Computed values

Formula, System, Functional, Remark, "Ec (intrinsic, max. path slope, forward) [MV/cm]", Intrinsic Ec from the steepest slope of the path (backward) [MV/cm]
polar orthorhombic (Pca21) ZrO2, "(011) film at +2% biaxial strain, uniform polarization reversal through the tetragonal structure", r2SCAN meta-GGA, the same calculation in r2SCAN+rVV10 missed its lab check; real films switch at far lower fields, 9.2, 9.2